Simulation summary

According to r2SCAN meta-GGA, AuCa$_{2}$O$_{2}$Br in R$\bar{3}$m, #166 has a softest optical mode frequency at q = 0 (negative if unstable) of 71.84 cm^-1, a one-third of the trace of the high-frequency dielectric tensor of 4.031, a long-wavelength index of refraction (isotropic average) of 2.008 and a Δn (n$_{e}$ − n$_{o}$) of -0.039.